{"formula": "MgNiO3", "sg": "Pnma, #62", "xc": "r2SCAN+U", "formation energy [eV per atom]": -1.57}
{"formula": "SmTl3", "sg": "Pm-3m, #221", "xc": "r²SCAN", "absorption of a small sphere in water (400 to 700 nm) [μm²/μm³]": 16, "absorption of a small sphere in water (700 to 1350 nm) [μm²/μm³]": 3.2}
{"formula": "LaPd2Zn3", "sg": "P6/mmm, #191", "xc": "r²SCAN", "shear modulus [GPa]": 33.5, "Young's modulus [GPa]": 90.9, "Poisson ratio": 0.35, "density [g/cm³]": 8.39, "hydrostatic bulk modulus [GPa]": 104, "universal anisotropy index": 0.15}
{"formula": "Ca2Cu4SnAs3", "sg": "P-4m2", "xc": "r²SCAN", "mean Bader basin volume (Ca) [Å³]": 14.0, "mean Bader basin volume (Cu) [Å³]": 15.2, "mean Bader basin volume (Sn) [Å³]": 23.1, "mean Bader basin volume (As) [Å³]": 23.9}